We ran HSE06 on La-on-Si substitutional defect near the amorphous La<sub>2</sub>O<sub>3</sub>/amorphous SiO<sub>2</sub> heterointerface (site in the amorphous SiO<sub>2</sub> film, 0.6 Å off interface 1, CN = 4 (O)) (remark: one site in one model; shallow levels aren't counted) and found that its stable charge across the gap of amorphous La2O3 is -1 e.
When P on Si's site with added H near the interface of Si3N4 on Si(001) (1.2 Å into the Si from interface 1) is calculated with TASK (remark: one site in one model; a metastable level in HSE06; the same calculation in HSE06 missed its lab check), the transition level above valence band of Si (+2/+1) is 0.09 eV.
We ran RPBE on diffusion of the pair of substitutional B and a vacancy on Si sites along the Σ5 (310)[001] symmetric tilt grain boundary in fluorite NiSi2 (remark: not checked against measurements; a lower path may exist) and found that its migration barrier (along [001]) is 1.59 eV.
When a Ga atom (bonded to 5 O; 3.86 Å from the defect) at an O vacancy holding one H (charge +1; as H on metal; the missing O was bonded to 1 In and 2 Ga; nearest metals Ga at 1.9 Å, Ga at 1.9 Å, In at 2.4 Å, In at 3.4 Å and Ga at 3.5 Å) in a-InGaO (In:Ga = 1:1) is calculated with r2SCAN (remark: such values missed their lab check; a learned potential made the glass), the quadrupole coupling C_Q of ⁷¹Ga is -10.9 MHz and the field-gradient asymmetry η is 0.74.
When the ligand transfer F* + Al(CH3)3 → CH3* + AlF(CH3)2, which hands CH3 to a top Sc atom (originally bonded to 5 F) on fivefold site on the (100) surface of ScF<sub>3</sub> (in-plane supercell area: 1.62 nm2) is calculated with r²SCAN+rVV10 (remark: this method missed its lab check on barriers; a lower path may exist; no saddle was found), the activation barrier (from the adsorbed state) is 2.63 eV.
We ran RPBE ΔSCF on r²SCAN+rVV10 geometries on a surface Cu atom (bonded to 9 Cu, and to C and Co of the adsorbate; 0.1 Å above the adsorbate-free surface's top heavy atom; one of 5 alike) beside intact adsorbed dicobalt hexacarbonyl tert-butylacetylene on adsorbate-free Cu(111) (θ = 0.67 nm⁻²) (remark: its lab check passed, but had no case like this; partly dissociated, with a bond stretched by over 18%) and found that its core-level Cu 2p3/2 binding energy (from the Fermi level, calibrated to one measured line) is 932.94 eV and its core-level Cu 2p3/2 binding-energy shift (relative to the substrate's own line) is 0.13 eV.
When a Ga atom (bonded to 4 O; 3.48 Å from the defect) at an O vacancy holding one H (charge +1; as H on metal; the missing O was bonded to 1 In and 2 Ga; nearest metals Ga at 1.8 Å, Ga at 2.2 Å, In at 3.3 Å, In at 3.4 Å and Ga at 3.5 Å) in a-InGaZnO (In:Ga:Zn = 1:2:1) is calculated with r2SCAN (remark: such values missed their lab check; a learned potential made the glass), the quadrupole coupling C_Q of ⁷¹Ga is -13.3 MHz and the field-gradient asymmetry η is 0.34.
We ran r²SCAN+rVV10 on the etch step Br2(g) → Br (held as an anion, near the surface but with no covalent bond to it) + Br (on a further Ge and a further Ge), with the surface's Ge-Ge parted (the first reaction of Br2 near the Ge-Ge back bond of (*Ge)2GeBr2; once the site has reacted with 1 HBr) on Ge(100)-(2×1), with one H on each dimer atom (1.28 nm² cell) (remark: so low a frequency is only rough) and found that its lower bound on the transition state's imaginary frequency is 46 cm-1.
When missing O atom near the interface of a HfSiO<sub>4</sub> film on Si(001) (0.9 Å into the amorphous HfSiO4 from interface 1, the upper (001) face of Si against HfSiO4, total charge +1, reaction: among the atoms of Si-H-Si, a step that breaks Si-H and forms Si-Si, O-Hf and O-H) is calculated with HSE06 (remark: one path at one site in one model; a more direct path may be much lower; not checked against measurements), the forward barrier is 1.42 eV and the reverse barrier is 1.61 eV.
We ran r2SCAN on an O atom (bonded to 3 Ga; 3.17 Å from the defect) at interstitial H (charge -1; as a hydroxyl; nearest metals Ga at 2.4 Å, In at 2.6 Å, Ga at 2.7 Å, Ga at 2.9 Å and Ga at 2.9 Å) in a-InGaO (In:Ga = 1:5) (remark: such values missed their lab check; a learned potential made the glass; metals trap two of the electrons, and in HSE06 such forms are almost never as stable as charge +1) and found that its quadrupole coupling C_Q of ¹⁷O is 6.99 MHz and its field-gradient asymmetry η is 0.31.
When an H atom (of a hydroxyl; nearest O at 0.983 and 1.74 Å; its O has Zn at 1.93 Å (which has 4 O), Zn at 1.94 Å (4 O)) at interstitial H (charge +1; as a hydroxyl; nearest metals Zn at 2.4 Å, Ga at 2.5 Å, Zn at 2.5 Å, In at 2.9 Å and In at 3.1 Å) in a-InGaZnO (In:Ga:Zn = 3:2:1) is calculated with HSE06 on r²SCAN geometries (remark: such values missed their lab check, which had only other elements; a learned potential made the glass), the quadrupole coupling C_Q of ²H is 0.232 MHz and the field-gradient asymmetry η is 0.09.
When a Zn atom (bonded to 4 O at 1.89 to 2.07 Å) in a-GaZnO (Ga:Zn = 1:1) (defect-free, melt-quenched sample 6) is calculated with r²SCAN with semicore states (remark: such values missed their lab check; a learned potential made the glass), the quadrupole coupling C_Q of ⁶⁷Zn is -24.6 MHz.
When amorphous indium tin zinc oxide (In:Sn:Zn = 1:1:1 in atomic ratio) with interstitial hydrogen (mean over O sites coordinated by 1 Sn and 2 Zn) is calculated with r2SCAN (remark: a learned potential made the glass; not checked against measurements), the energy relative to the average O site (charge +1) is -0.40 eV.
When H<sub>3</sub>O⁺-assisted hydrolysis of the Mo–N bond of MoO<sub>2</sub>(OH)-NHMoO<sub>2</sub>OH (a model cluster for the oxidized molybdenum nitride surface) in water (hydrolysis in 1 M etchant with 3 extra explicit solvent waters) is calculated with ωB97M-V/C-PCM//B3LYP-D4 (remark: this method missed its lab check; the metal has fewer neighbors than in many solids, so may react far more easily than its film; the metal may hold too few waters; ωB97M-V's barriers on metals are below measured ones; forms with a further bridge, which can be much lower, were left out), the Gibbs energy barrier at 25 °C (largest rise from the reactants or any minimum reached first) is 37.3 kJ/mol and the log10 of the Eyring rate per bond in s⁻¹ (25 °C, 1 mol/L of etchant) is 6.3.
When ZrO<sub>2</sub> (polar orthorhombic Pca2₁) doped with Zn on 3.12% of the cation sublattice and charge-balanced by vacancies on 1.56% of O sites ((001) film, +2% biaxial strain, one Zr<sub>31</sub>ZnO<sub>63</sub> SQS) is calculated with r2SCAN (remark: not checked against measurements), the mean static permittivity (at fixed strain) is 28.5, the static permittivity normal to the film (at fixed strain) is 30.7, the mean optical permittivity is 4.96, the static permittivity along the long axis a (at fixed strain) is 22.2, the static permittivity along b (at fixed strain) is 32.5 and the static permittivity along the polar axis c (at fixed strain) is 30.7.
When a Ga atom (bonded to 2 O at 1.78 to 2.12 Å and 2 N at 1.93 to 1.94 Å; 2.1 Å from the defect's centre; 0.6 Å into the GaN from the interface) at an N vacancy (charge +1; 0.6 Å into the GaN from the interface) in a stack of GaN(1-100) with an overlayer of SiO<sub>2</sub> is calculated with PBEsol ΔSCF on HSE06 geometries (remark: atoms' shifts narrowly missed their lab check; one small model of the interface; atoms move off their sites), the core-level Ga 2p binding-energy shift (relative to the mean line inside the GaN without the defect) is 1.13 eV, the initial-state part of the Ga 2p shift (relative to the mean line inside the GaN without the defect) is 0.73 eV and the final-state (screening) part of the Ga 2p shift (relative to the mean line inside the GaN without the defect) is 0.40 eV.
We ran optB88-vdW//rev-vdW-DF2 on an adlayer of Cp on Al-terminated NiAl(100) (1.0 nm² cell) (remark: not checked against measurements; a forced packing, past saturation) and found that its mean formation energy per adsorbate (5.0 per nm², against CH4(g) and H2(g)) is 5.07 eV and its mean formation energy per adsorbate (6.0 per nm², against CH4(g) and H2(g)) is 5.56 eV.
We ran r²SCAN ΔSCF on r²SCAN+rVV10 geometries on a Si atom (in C4H11NSi; bonded to H and N, and to O and Ir of the surface) of reacted SiH3(NEt2) (split into C4H11NSi (on Ir and O), OH (with O from the slab, with no bond to the surface) and H (on Ir)) on Ir(111) surface with a 1/4 ML (2×2) oxygen overlayer in fcc hollow sites (θ = 0.98 nm⁻²) (remark: not checked against measurements; other products may be lower) and found that its core-level Si 2p3/2 binding-energy shift (relative to Si bonded to 3 H and N in gaseous SiH3(NEt2), after adding the adsorbate-free surface's work function) is -0.68 eV, its initial-state part of the Si 2p3/2 shift (relative to Si bonded to 3 H and N in gaseous SiH3(NEt2), after adding the adsorbate-free surface's work function) is 1.97 eV and its final-state (screening) part of the Si 2p3/2 shift (relative to Si bonded to 3 H and N in gaseous SiH3(NEt2), after adding the adsorbate-free surface's work function) is -2.65 eV.
We ran r2SCAN on the Σ7 (21-30)[0001] symmetric tilt grain boundary in hcp Ru (pulled along its normal at 0 K with the lateral lattice held, 54-site bicrystal 4.3 Å across at its narrowest with boundaries 12 Å apart, 450 eV cutoff, strain counted from the clean bicrystal's length, tension positive) (remark: not fully relaxed) and found that its normal stress (at 13.5% strain) is 19.9 GPa and its normal stress (at 15% strain) is 20.0 GPa.
When a wurtzite Al<sub>0.67</sub>Sc<sub>0.33</sub>N(0001) capacitor with short-circuited Mo(110) electrodes (8 cation planes thick, ordered alloy with zigzag chains of the rarer cation, bcc Mo strained to fit the film, single domain, with Ti in place of the metal of the electrode's first plane at its top interface, at the bottom electrode) is calculated with spin-polarized r²SCAN+rVV10 on geometries relaxed without spin (remark: the same calculation in r2SCAN+rVV10 missed its lab check; an interface reacted; includes any change in the interface's bonding), the change in the electron barrier on polarization switching (pointing away from the electrode minus toward it) is -0.42 eV.
When the reaction Si-O + CH3OH → Si-OCH3 + H-O of one molecule with one Si-O bond in amorphous Si2N2O (lowest found in a search over such bonds) is calculated with rev-vdW-DF2 on r²SCAN+rVV10 geometries (remark: barely checked against measurements; a learned potential made the glass; probably about 0.2 eV too low, to judge by coupled cluster on molecules; the attacked bond doesn't fully break), the transition-state energy (relative to the free gas and the empty glass) is 0.05 eV.
When a C atom (in C2H5Zn; bonded to 3 H and C) of the adsorbed product of the step O-H* + ZnEt2 → O-ZnEt* + C2H6 on (-111)-oriented monoclinic ZrO<sub>2</sub> with a hydroxylated surface holding 2.3 terminal OH, 2.3 bridged OH and 2.3 H<sub>2</sub>O per square nanometre (θ = 0.75 nm⁻²) is calculated with PBEsol ΔSCF on r²SCAN+rVV10 geometries (remark: not checked against measurements; the product may have lower forms), the core-level C 1s binding-energy shift (relative to C bonded to 3 H and C in gaseous ZnEt2) is -1.00 eV.
We ran transition-state theory on HSE06-D3(BJ)//r²SCAN+rVV10 on the etch step (*C)3Si• + COF2(g) → (*C)3SiF + COF(g) (the dangling bond taking F from COF2) on 4H-SiC(0001) with a monolayer of H (one on each outermost Si atom) (lateral cell size: 0.98 nm²) (remark: this method missed its lab check on barriers; on the hexagonally stacked one of this polytype's two terraces; semilocal DFT tends to lower or remove radicals' barriers) and found that its log10 of the rate of crossing the barrier in s⁻¹ (from the gas at 1 Torr, per free site, 25 °C) is -13.3, its log10 of the rate of crossing the barrier in s⁻¹ (from the gas at 1 Torr, per free site, 250 °C) is -6.3, its log10 of the rate of crossing the barrier in s⁻¹ (from the gas at 1 Torr, per free site, 600 °C) is -2.3, its log10 of the rate constant of crossing the barrier in s⁻¹ (from the adsorbed state, 25 °C) is -5.1 and its log10 of the rate constant of crossing the barrier in s⁻¹ (from the adsorbed state, 250 °C) is 2.6.
We ran ωB97M-V//ωB97X-D3(BJ) on the gas-phase reaction HfCp2Cl2 + HOSiH2OSiH2OH → Hf(OSiH2OSiH2OH)CpCl2 + CpH (second reactant: a molecular model of a pair of neighbouring silanols; surface modeled: silica) (remark: not checked against measurements; the new group bends back onto the metal, which a surface may not allow) and found that its reaction enthalpy at 298 K is -36.5 kJ/mol.
When an F atom (in F3Nb; bonded to Nb; one of 3 alike) of the adsorbed product of the step O-H* + O-NbF4* → (O)2NbF3* + HF (earlier: NbF5 monomer binds at O-H and loses F as HF) on amorphous SiO<sub>2</sub> bearing 4.1 OH groups per square nanometer (θ = 0.69 nm⁻²) is calculated with r²SCAN ΔSCF on r²SCAN+rVV10 geometries (remark: its lab check passed, but had no case like this; one small patch, and a learned potential made the glass; the surface is metastable, as it has a lower form; the product may have lower forms), the core-level F 1s binding energy (from the vacuum level of the adsorbate-free surface, calibrated to one measured line) is 691.09 eV.
When an ordered monolayer of the phosphonic acid C10H6F17O3P (R-PO(OH)2 → RPO3H* + H*, R = 1H,1H,2H,2H-perfluorodecyl, H* on a surface anion) on uncovered (0001) surface of the hexagonal phase of La<sub>2</sub>O<sub>3</sub> (3.74 molecules per square nanometre, with 2 in the computational cell) is calculated with BEEF-vdW on rev-vdW-DF2 geometries (remark: this kind of calculation missed its lab check; such changes were mostly too negative; protons moved, so the layer isn't quite the equation's product; includes a rearrangement of the surface), the change in work function on coating (the step in the vacuum level, with no band bending) is 1.99 eV.
We ran HSE06 on a fluorine interstitial defect (F<sub>i</sub>) in Dy<sub>2</sub>O<sub>3</sub> in Ia-3 (Δμ<sub>i</sub> = 0 for all elements, relative to the elemental phases) (remark: a lower state may be missing; the guest's 4f shell is frozen; not checked against measurements) and found that its formation energy with Fermi level at valence band top (charge +1) is -1.68 eV.
We ran ωB97M-V/SMD//B3LYP-D4 on the first Si-N cleavage intermediate (silicon nitride cluster model Si(NH<sub>2</sub>)<sub>2</sub>(OH)-NHSiH<sub>3</sub>, etchant HF, aqueous) (6 further explicit waters, etchant at 1 mol/L, associative path; at this point: adduct) and found that its Si-N Wiberg bond order (bond to the leaving group) is 0.76, its intrinsic atomic orbital charge on the central Si is 1.76 e and its intrinsic atomic orbital charge on the leaving N is -1.19 e.
We ran harmonic transition-state theory on RPBE//rev-vdW-DF2 on HF(ads) → F(ads) + H(ads) on Al<sub>3</sub>Ta(110) (Al termination) with 17.2 F nm⁻² preadsorbed (periodic surface cell of 1.4 square nanometres) (remark: the surface itself rearranges; the layer rearranges into a lower form than its reference; the layer has a lower arrangement that the search missed; counts from the reactant's rearranged layer; the top may be too high, as its layer is in a higher form than the reactant's; may include a further rebuilding of the surface; the layer is metastable) and found that its log10 of the forward rate constant in s⁻¹ (200 °C) is -4.3, its log10 of the forward rate constant in s⁻¹ (300 °C) is -1.2, its log10 of the forward rate constant in s⁻¹ (400 °C) is 0.9 and its log10 of the backward rate constant in s⁻¹ (300 °C, per site at unit coverages) is -7.5.
We ran r²SCAN on HSE06 geometries on a vacancy on the magnesium sublattice paired with lithium at the magnesium position (V<sub>Mg</sub>–Li<sub>Mg</sub>) in rock-salt MgO (charge -1, spin 1, about C2v symmetry, nucleus: O with 6 Mg at 2.09 to 2.15 Å, 2.89 Å from the atom with the most spin, mean of 2 alike) (remark: in a test radical the isotropic part was over 25% off the all-electron value) and found that its isotropic ¹⁷O hyperfine coupling a is -3.21 MHz and its axial ¹⁷O hyperfine coupling b (A∥ = a + 2b) is -3.97 MHz.
When an O vacancy with added H near the interface of GeO2 on Ge(001) (0.4 Å into the amorphous GeO2 from interface 1) is calculated with HSE06 (remark: one site in one model; one charge is only metastable; the passivant doesn't stay bonded at the defect; this method missed its lab check), the transition level above valence band of Ge (+3/+2) is -0.37 eV, the transition level above valence band of Ge (+3/+1) is -0.90 eV and the transition level above valence band of Ge (+2/+1) is -1.42 eV.
We ran binary-encounter-Bethe (BEB) theory on Hartree-Fock orbitals with an ωB97M-V threshold on gaseous Sc(OH)(OiPr)2 (name: hydroxodiisopropoxoscandium) (remark: not checked against measurements) and found that its total electron-impact ionization cross section at 10 eV is 0.0584 Å², its total electron-impact ionization cross section at 12 eV is 0.426 Å², its total electron-impact ionization cross section at 15 eV is 2.13 Å², its total electron-impact ionization cross section at 20 eV is 7.05 Å², its total electron-impact ionization cross section at 30 eV is 14.7 Å² and its total electron-impact ionization cross section at 50 eV is 21.6 Å².